{"formula": "cubic sodium fluoride (100)/rhombohedral RbNdO2 (0001) heterojunction", "xc": "r2SCAN+rVV10 with HSE06 band edges", "remark": "4f levels left out", "valence band offset Ev(NaF) − Ev(RbNdO2) [eV]": -5.77, "conduction band offset Ec(NaF) − Ec(RbNdO2) [eV]": -1.72}
{"formula": "cubic titanium nitride (100) on top of hexagonal lithium phosphide (0001)", "xc": "r2SCAN+rVV10", "shortest nearest-neighbour distance across the interface [angstrom]": 1.92, "interfacial dipole [eV]": 0.951}
{"formula": "face-centered cubic platinum (111) on top of orthorhombic Cu3Sn (100)", "xc": "r2SCAN+rVV10", "work of separation [J/m²]": 3.83, "shortest nearest-neighbour distance across the interface [angstrom]": 2.63, "work function difference (Pt minus Cu3Sn) [eV]": 1.12}
{"formula": "hexagonal close-packed osmium (10-10) on top of hexagonal PtSn (10-10)", "xc": "r2SCAN+rVV10", "work of separation [J/m²]": 3.35, "shortest nearest-neighbour distance across the interface [angstrom]": 2.71, "work function difference (Os minus PtSn) [eV]": 0.709}